Simulation summary

Crystal	Symmetry	System	Theory	Remark	⁹¹Zr isotropic hyperfine coupling constant [MHz]
monoclinic zirconium(IV) oxide	-	vacancy-vacancy pair (VO–VO), charge +1, spin 1/2, on the O site with 4 Zr at a mean 2.21 Å and the O site with 3 Zr at a mean 2.09 Å, about C1 symmetry, nucleus: Zr with 7 O at 2.06 to 2.27 Å, 3.41 Å from the atom with the most spin	r²SCAN on HSE06 geometries	hardly checked against measurements for such a metal; much of the isotropic part may be the PAW potential's error; the isotropic part is numerically unsure by about 3 MHz; the orbital term is left out, and may be large; the isotropic part lacks core polarization; in a test radical the isotropic part was over 25% off the all-electron value	-6.23
HfZrO4 (hafnium zirconate)	Pc	substitutional aluminum impurity at the zirconium site (AlZr), polar orthorhombic phase, Hf and Zr in alternate (001) planes, charge 0, spin 1/2, about C1 symmetry, nucleus: Zr with 7 O at 2.00 to 2.47 Å, 2.47 Å from the atom with the most spin	DD-PBE0 on HSE06 geometries	a lower, rearranged state exists; the isotropic part is numerically unsure by about 3 MHz; the isotropic part lacks core polarization	5.09